When an O atom (bonded to 2 In, 1 Ga and 1 Zn; 3.62 Å from the defect) at interstitial H (charge +1; as a hydroxyl; nearest metals In at 2.4 Å, In at 2.8 Å, Zn at 2.8 Å, In at 2.8 Å and In at 2.9 Å) in a-InGaZnO (In:Ga:Zn = 3:1:1) is calculated with LAK on r2SCAN geometries (remark: such values missed their lab check; a learned potential made the glass; the sign means little, as η is near 1), the ¹⁷O QCC (C_Q) is -1.15 MHz.
When an O atom (bonded to 2 In and 2 Zn; to 1 In, 1 Ga and 1 Zn without the defect; 3.52 Å from the defect) at interstitial H (charge -1; as a hydroxyl; nearest metals In at 2.5 Å, In at 2.5 Å, In at 2.8 Å, Zn at 2.8 Å and In at 3.0 Å) in amorphous InGaZnO4 (cooled at 270 K/ps) is calculated with r²SCAN (remark: not checked against measurements; a learned potential made the glass; metals trap two of the electrons, and in HSE06 such forms are almost never as stable as charge +1; without the cell's charged background, about 0.2 eV higher per unit of positive charge; with the core hole its sign may differ), the O 1s binding energy shift in the initial-state approximation, relative to the O mean in the pristine film is 0.00 eV and the initial-state oxygen 1s core-electron binding energy minus that of the same atom without the defect is 0.01 eV.
When an isolated pair of neutral K and Tl atoms (lowest electronic state found, relative to the separate atoms) is calculated with scalar-relativistic PBE0 (remark: not checked against measurements), the interatomic potential at 0.3 Å is 8843.6 eV, the interatomic potential at 0.35 Å is 5960.0 eV, the interatomic potential at 0.4 Å is 4127.3 eV, the interatomic potential at 0.45 Å is 2930.8 eV, the interatomic potential at 0.5 Å is 2138.0 eV and the interatomic potential at 0.6 Å is 1217.9 eV.
We ran rev-vdW-DF2 on adsorbed NH$_{2}$ on the (211) surface of rhodium (1.07 nm² cell) and found that its φ (coverage 7.5 nm⁻²) is 2.73 eV, its average QTAIM (Bader) charge per adsorbate at 7.5 nm⁻² is -0.30 e, its φ (coverage 9.4 nm⁻²) is 2.49 eV, its average QTAIM (Bader) charge per adsorbate at 9.4 nm⁻² is -0.31 e, its φ (coverage 11.2 nm⁻²) is 2.35 eV and its average QTAIM (Bader) charge per adsorbate at 11.2 nm⁻² is -0.32 e.
We ran LAK + Landauer transport on Cl at the Σ5 (210)[001] symmetric tilt grain boundary in bcc Mo (substituting for Mo, 1.13 solute atoms per nm²) (remark: the same calculation in r2SCAN missed its lab check on pure metals' clean boundaries; may not be converged) and found that its solute-induced increase in specific grain boundary resistance is -0.045 fΩ m², its AR is 0.947 fΩ m², its mean electron reflectivity is 52.5 % and its Landauer–Büttiker conductance per unit area is 0.5546 ×10¹⁵ S/m².
When the etch step F2(g) → 2 F (near the surface, with no covalent bond to it), with none of the surface's bonds parted, where F isn't free, but shares its unpaired electron with O, 2.0 Å away (the first reaction of F2 near the Si-O back bond of (*O)SiF3; once the site has reacted with 2 HF) on α-cristobalite SiO$_{2}$(101), θ(F) = 4.9 nm⁻² (1.63 nm² cell) is calculated with rev-vdW-DF2//r2SCAN+rVV10 (remark: not checked against measurements; its electronic state is in doubt), the reaction energy referenced to the separated reactants is 0.87 eV.
When the polar Pca2₁ phase of ZrO$_{2}$ with 9.38 cat.% Zn and compensating vacancies on 4.69% of O sites (stress-free, one quasi-random Zr29Zn3O61 cell) is calculated with r2SCAN+rVV10, the Z*(Zn), mean is 2.42 e, the Z*(Zr), mean is 5.28 e and the Z*(O), mean is -2.63 e.
When the reaction N-H* + RuCpEt(CO)2 → N-RuEt(CO)2* + CpH (RuCpEt(CO)2 = dicarbonyl(cyclopentadienyl)(ethyl)ruthenium) on amorphous Si$_{3}$N$_{4}$ with surface densities of 4.3 NH$_{2}$ and 4.3 NH per nm² (1.16 nm² cell) is calculated with r2SCAN+rVV10 (remark: its edge-sharing tetrahedra may be unusually reactive; one patch of a glass that a learned potential made; the slab has a lower form), the product-state length of the newly formed Ru–N bond is 2.01 angstrom.
When the rutile modification of TiO$_{2}$ ((110) film strained 50% of the way to the lattice of SnO2, space group Ima2) is calculated with r2SCAN+rVV10 (remark: not checked against measurements), the strain energy relative to the unstrained cell is 88.3 meV per formula unit, the avg. in-plane stress (tensile +, compressive −) is 11.8 GPa, the strain applied to the film plane via the basal-plane lattice parameter (tension positive) is 1.78 % and the in-plane strain ε$_{c}$ imposed through lattice constant c (tensile > 0) is 4.24 %.
We ran GGA-PBEsol on NaCl-type MgO with 4 Be substituted for Mg per 16 formula units (one quasi-random cell, (111) film at -2% biaxial strain, space group P1, pseudocubic axes a ≤ b ≤ c) (remark: not checked against measurements; for one orientation of the dopants; includes local shifts around the defects) and found that its average polar displacement of Mg along a is 0.030 angstrom, its mean polar off-centring of magnesium along the b axis is 0.041 angstrom, its average polar shift of Mg in the c direction is 0.016 angstrom and its P$_{ionic}$ from formal oxidation states is 35.9 μC/cm2.
When a free pair of neutral magnesium and tantalum atoms (lowest electronic state found, relative to the separate atoms) is calculated with scalar-relativistic CCSD(T) (remark: not checked against measurements; lacks spin-orbit coupling, which matters here), the interatomic potential at 0.9 Å is 161.3 eV, the interatomic potential at 1 Å is 108.0 eV, the interatomic potential at 1.1 Å is 71.67 eV, the interatomic potential at 1.2 Å is 47.70 eV, the interatomic potential at 1.3 Å is 32.34 eV and the interatomic potential at 1.4 Å is 22.37 eV.
We ran r2SCAN-D4//ωB97X-D3(BJ) on the gas-phase ion-pair formation e⁻ + ZnF(acac) → Zn(acac)⁺ + F⁻ + e⁻ (acac: acetylacetonato) (remark: not checked against measurements) and found that its 0 K thermochemical limit for the reaction is 8.88 eV.
We ran optB88-vdW//r2SCAN+rVV10 on the reaction O-[C5H13O2Si]* + MoCl5 → O-MoCl4* + [C5H13O2Si]Cl* at a full inhibitor layer of trimethoxy(propyl)silane (bound by Si(nPr)(OMe)3 + H* → SiC5H13O2* + CH4O; 2.0 per nm²), less one molecule per cell, on a-TiO$_{2}$ with an OH site density of 4.1 sites/nm² (1.46 nm² cell) (remark: not checked against measurements; from a constrained structure, not a true saddle; one patch of a glass that a learned potential made; the true top may be higher) and found that its TS energy relative to separated reactants is -0.22 eV and its energy barrier with respect to the adsorbed state is 1.32 eV.
When the gas-phase dissociative electron attachment e⁻ + FeF2(CO)3 → FeF(CO)3⁻ + F is calculated with B2GP-PLYP-D3(BJ)//ωB97X-D3(BJ) (remark: not checked against measurements), the 0 K thermochemical limit for the reaction is 1.88 eV.
We ran r2SCAN+rVV10//rev-vdW-DF2 on the formation of CH$_{3}$C(O)CC(CH$_{3}$)O* + OH* from acac* + O* on the Ir(111) facet (acac: acetylacetonate) (remark: the same calculation in rev-vdW-DF2 missed its lab check) and found that its E$_{a}$ relative to separately adsorbed reactants is 0.88 eV.
We ran r2SCAN ΔSCF on HSE06 geometries on an N atom (bonded to 3 Ge at 1.84 to 1.89 Å; 0.7 Å into the amorphous GeO2 from the interface) in a stack of nitrided GeO$_{2}$ film on the Ge(001) substrate (remark: atoms' shifts narrowly missed their lab check; one small model of the interface) and found that its XPS binding energy of N 1s from the germanium valence-band edge, calibrated to a single measured peak is 397.70 eV.
We ran r²SCAN on an In atom (bonded to 5 O; 3.83 Å from the defect) at an O vacancy holding one H (charge +1; as H on metal; the missing O was bonded to 2 In and 1 Ga; nearest metals Ga at 2.0 Å, In at 2.4 Å, In at 2.7 Å, In at 3.1 Å and In at 3.3 Å) in a-InGaZnO (In:Ga:Zn = 10:1:1) (remark: such values missed their lab check, which had only other elements; a learned potential made the glass; the sign means little, as η is near 1) and found that its ¹¹⁵In quadrupolar coupling constant C_Q is -88 MHz and its asymmetry parameter of the nuclear quadrupole interaction is 0.94.
When a free pair of neutral technetium and tellurium atoms (lowest electronic state found, classical scattering by the repulsive part of the potential, Te striking Tc at rest, by laboratory energy) is calculated with scalar-relativistic r2SCAN (remark: not checked against measurements), the S$_{n}$(E = 230 eV) is 619 eV Å², the S$_{n}$(E = 691 eV) is 1180 eV Å², the S$_{n}$(E = 2303 eV) is 2180 eV Å² and the S$_{n}$(E = 6910 eV) is 3560 eV Å².
We ran r2SCAN+rVV10 on a T-phase (P42/nmc) HfO$_{2}$ (101) film with 5 layers of metal ions and vacuum on both sides (indexed on a 3.6 × 3.6 × 5.2 Å cell, with 3 NH3 taken up on each face per 45 Å² cell) (remark: not checked against measurements; it may have no barrier to the lower form; only metastable) and found that its average bond length of 4-fold coordinated surface O is 2.18 angstrom and its average Bader charge of 4-fold coordinated surface O is -1.34 e.
When the reaction MoOCl4* → MoOCl3* + Cl* on Mo/Si-terminated tetragonal MoSi2(110) is calculated with rev-vdW-DF2 (remark: this method missed its lab check; it probably has a faster way to split), the E$_{a}$ from the adsorbed reactant is 0.13 eV and the transition-state energy referenced to the vapor-phase reactant is -4.82 eV.
We ran GGA-PBEsol on wurtzite-type GaN substituted with magnesium on 12.5% of the cation sites and compensating nitrogen vacancies on 4.17% of the nitrogen sites (stress-free, one quasi-random Ga42Mg6N46 cell, single domain) (remark: not checked against measurements; the gap is narrow, which makes responses unsure) and found that its C$_{11}$ is 283 GPa, its C$_{12}$ is 113 GPa, its C$_{13}$ is 88 GPa, its C$_{33}$ is 303 GPa and its C$_{44}$ is 74 GPa.
We ran scalar-relativistic r2SCAN on a free pair of neutral boron and copper atoms (lowest electronic state found, the interaction energy over the bare nuclei's repulsion) (remark: not checked against measurements) and found that its V(r)/[Z₁Z₂e²/(4πε₀r)] at a separation of 0.1 Å is 0.490, its V(r)/[Z₁Z₂e²/(4πε₀r)] at a separation of 0.125 Å is 0.426, its V(r)/[Z₁Z₂e²/(4πε₀r)] at a separation of 0.15 Å is 0.372, its V(r)/[Z₁Z₂e²/(4πε₀r)] at a separation of 0.2 Å is 0.282, its V(r)/[Z₁Z₂e²/(4πε₀r)] at a separation of 0.25 Å is 0.216 and its V(r)/[Z₁Z₂e²/(4πε₀r)] at a separation of 0.3 Å is 0.170.
We ran r2SCAN+rVV10 on the reaction O-H* + Si(nPr)(OMe)3 → O-Si(nPr)(OMe)2* + MeOH (Si(nPr)(OMe)3 = trimethoxy(propyl)silane) on amorphous WO3 with 4.1 OH per nm² (a model of tungsten's native oxide) (1.46 nm² cell) (remark: not checked against measurements; one patch of a glass that a learned potential made) and found that its ΔE$_{rxn}$ (separated reactants → adsorbed products) is -1.75 eV, its ΔE, separated reactants → separated products is -0.79 eV, its annealed-surface reaction energy, separated reactants to separated products is -0.96 eV and its by-product desorption energy is 0.96 eV.
We ran harmonic transition-state theory on r2SCAN+rVV10//rev-vdW-DF2 on the reaction Ru(dmbd)(CO)3* + O* → Ru(CH3C(CH)C(CH2)CH3)(CO)3* + OH* on Ru(0001) (dmbd: 2,3-dimethylbutadiene) (remark: the same calculation in rev-vdW-DF2 missed its lab check on barriers) and found that its base-10 logarithm of the per-site reverse rate constant in s⁻¹ at 300 °C and unit coverages is -2.7.